- GeTaTe6 [C2/m]: r2SCAN+rVV10 resistivity times mean free path along worst axis 120 ×10⁻¹⁶ Ω m²
- Sr3CoO5 [I4/mcm]: r2SCAN+U shifted to the HSE06 gap computed onset above band gap 0.03 eV, onset of direct absorption at 10 per μm 2.15 eV, direct absorption at 589 nm 2.4 per μm, efficiency of an ideal solar cell 0.5 μm thick by direct absorption 20.7 %
- PdSe2S2 [P-1]: r2SCAN interband ε2 (3 eV) 7.5, interband ε2 (5 eV) 4.4
- YAg4Al2 [I4/mmm]: r2SCAN unscreened plasma energy of free electrons 4.96 eV, least unscreened plasma energy over polarisations 4.71 eV, lowest plasmon 11.31 eV, plasmonic quality −ε1/ε2 at 633 nm 0.08, sunlight absorbed by an opaque piece 37 %, daylight through a 10 nm film 21 %
- MgRu4Sn3 [I4/mmm]: r2SCAN nearest neighbours (Ru–Sn) 2.69 Å, nearest neighbours (Mg–Ru) 2.76 Å
- CaAu2ZnGa [I-4m2]: r2SCAN resistivity times mean free path along worst axis 15.7 ×10⁻¹⁶ Ω m²
- CaMgGe [P4/nmm]: r2SCAN bulk over shear modulus 1.28, longitudinal sound speed 5.64 km/s, transverse sound speed 3.49 km/s, mean sound speed 3.85 km/s, Debye temperature 399 K, minimum lattice thermal conductivity 0.85 W/(m K)
- Ce2MnN3 [Immm]: r2SCAN net moment 0.00 μB per atom